Computed values

compound & theory & Ta-H distance (new bond in the first product) [Å] & Ta-H Mayer bond order (new bond in the first product) & Hirshfeld charge on the Ta in the first product [e] & Si-F distance (new bond in the second product) [Å] & Si-F Mayer bond order (new bond in the second product) & Hirshfeld charge on the Si in the second product [e] \\
\hline
gas-phase formation of TaH$_2$F$_3$ and SiH$_3$F from TaHF$_4$ and SiH$_4$ via ligand exchange & ωB97X-D3(BJ) & 1.75 & 0.97 & 0.84 & 1.61 & 1.06 & 0.43 \\